Fe4Rh (space group I4/mmm)
functional: r²SCAN + spin-orbit coupling
μ_orb of Rh (spins ∥ c): 0.058 μ_B
orbital moment μ_L of Rh for spins parallel to the a axis: 0.061 μ_B

Cs2KNp2O7 (space group P21)
functional: DFT-r2SCAN
average volume per atom: 18.5 Å³/atom

TiMn2C (space group P4/nmm)
functional: r²SCAN + spin-orbit coupling
magnetocrystalline anisotropy energy per unit volume: -0.97 MJ/m³
magnetocrystalline anisotropy energy: -0.15 meV per magnetic atom

Ba3Ir (space group Cmmm)
functional: r²SCAN+rVV10
barium 5d density of states at the Fermi energy per eV per barium atom: 0.58
iridium 5d density of states at the Fermi energy per eV per iridium atom: 0.14

Fd-3m Ge(110) on F-43m GaP(110)
functional: r²SCAN+rVV10
remark: this method missed its lab check
conduction band offset of Ge with respect to GaP: -0.42 eV
expt.: the interface of Ge with GaP: conduction band offset 0.77 eV (in size, (110) face, amorphous Ge on GaP(110), photoemission)

CsLaHgS3 (space group Cmcm)
functional: r²SCAN+rVV10
electric field gradient (EFG) V_zz at mercury nuclei: -26.8 ×10²¹ V/m²
η_Q(Hg): 0.11
Hg NQCC (absolute value): 251 MHz
highest NQR transition frequency for Hg: 126 MHz

MnFe2 (space group I4/mmm)
functional: r²SCAN + spin-orbit coupling
μ_orb of Mn (spins ∥ c): 0.006 μ_B
μ_orb of Fe (spins ∥ c): 0.053 μ_B
orbital moment μ_L of Mn for spins parallel to the a axis: 0.006 μ_B
orbital moment μ_L of Fe for spins parallel to the a axis: 0.048 μ_B

Ti2FePt (space group P4/mmm)
functional: DFT-r2SCAN
remark: With all its spins parallel, the crystal lies 6.3 meV per spin above this order in r2SCAN, which is far less than in the model. So its spins don't follow the model, and none of these values can be relied on
mean spins by Hirshfeld partitioning (Fe): 1.85 μB

Hf2RuIr (space group P4/mmm)
functional: DFT-r2SCAN
Ru NQCC (absolute value): 2.68 MHz
highest NQR transition frequency for Ru: 0.804 MHz
electric field gradient (EFG) V_zz at iridium nuclei: -7.56 ×10²¹ V/m²
η_Q(Ir): 0.00
Ir NQCC (absolute value): 149 MHz
highest NQR transition frequency for Ir: 74.5 MHz

ErIr3B2 (space group P6/mmm)
functional: DFT-HSE06
ratio of electrical conductivity to relaxation time at room temperature without doping: 360 ×10¹⁸ per Ω m s
ratio of electrical conductivity to relaxation time at 600 K without doping: 360 ×10¹⁸ per Ω m s
ratio of electrical conductivity to relaxation time at 900 K without doping: 360 ×10¹⁸ per Ω m s

La2Zr2O5Se2 (space group I4/mmm)
functional: r²SCAN + spin-orbit coupling
intrinsic a-axis conductivity per unit relaxation time (σ_a/τ) at T = 900 K: 2.7e-05 ×10¹⁸ per Ω m s
intrinsic σ/τ along c at 900 K: 1.5e-07 ×10¹⁸ per Ω m s

V2MoSe6 (space group C2/m)
functional: r²SCAN + spin-orbit coupling
magnetocrystalline anisotropy energy per unit volume: 0.069 MJ/m³
magnetocrystalline anisotropy energy: 0.040 meV per magnetic atom